Simulation summary

WC run on LiCu₂Si [Fm3̄m], under 15 GPa finished: density of states within about 0.2 eV of the Fermi energy = 0.203 states/eV per atom, Fermi velocity averaged over the Fermi surface = 11.16 10⁵ m/s
HSE12s run on Co₂TiSi₂ [I4/mmm] finished: density of states within about 0.2 eV of the Fermi energy = 0.335 states/eV per atom
N12-SX run on BaCuAlSi₂ [I4̄m2], +0.8% uniaxial deformation along [001] finished: density of states within about 0.2 eV of the Fermi energy = 0.147 states/eV per atom
optB88-vdW run on LaTaAs₂ [R3̄m] finished: density of states within about 0.2 eV of the Fermi energy = 0.434 states/eV per atom, Fermi velocity averaged over the Fermi surface = 3.915 10⁵ m/s